Simulation summary

Crystal; Theory; Remark; Result
cleavage of adsorbed C2H4 into 2 surface-bound CH2 fragments on the silicon-terminated (011) surface of IrSi (unit cell with b < a < c); harmonic transition-state theory on rev-vdW-DF2; this method missed its lab check on barriers; "log10 of the forward rate constant in s⁻¹ (200 °C) -2.7; log10 of the forward rate constant in s⁻¹ (300 °C) 0.0; log10 of the forward rate constant in s⁻¹ (400 °C) 2.0; log10 of the backward rate constant in s⁻¹ (300 °C, per site at unit coverages) 2.0; log10 of the reaction probability per collision from the gas (300 °C) -7.3"
reaction Al(C2H5)(Cp)* → Al(Cp)* + C2H5* on Al/Sc-terminated Al3Sc(111); harmonic transition-state theory on optB88-vdW//rev-vdW-DF2; the same calculation in rev-vdW-DF2 missed its lab check on barriers; "log10 of the forward rate constant in s⁻¹ (200 °C) 5.1; log10 of the forward rate constant in s⁻¹ (300 °C) 6.3; log10 of the forward rate constant in s⁻¹ (400 °C) 7.2; log10 of the backward rate constant in s⁻¹ (300 °C, per site at unit coverages) 7.0"
MoO2Br2(a) + BH2(a) → MoO2Br(a) + BH2Br(a) on a Mo(110) surface; harmonic transition-state theory on optB88-vdW//rev-vdW-DF2; the same calculation in rev-vdW-DF2 missed its lab check on barriers; "log10 of the forward rate constant in s⁻¹ (200 °C, per site at unit coverages) 1.7; log10 of the forward rate constant in s⁻¹ (300 °C, per site at unit coverages) 3.7; log10 of the forward rate constant in s⁻¹ (400 °C, per site at unit coverages) 5.0; log10 of the backward rate constant in s⁻¹ (300 °C, per site at unit coverages) 11.1"
*CH3CH2CH2N(CH3)CH3 → *CH3CHCH2N(CH3)CH3 + *H on theta-CuAl2(001) (Al-terminated); harmonic transition-state theory on optB88-vdW//rev-vdW-DF2; the same calculation in rev-vdW-DF2 missed its lab check on barriers; "log10 of the forward rate constant in s⁻¹ (200 °C) -0.2; log10 of the forward rate constant in s⁻¹ (300 °C) 2.0; log10 of the forward rate constant in s⁻¹ (400 °C) 3.5; log10 of the backward rate constant in s⁻¹ (300 °C, per site at unit coverages) 0.7; log10 of the reaction probability per collision from the gas (300 °C) -6.5"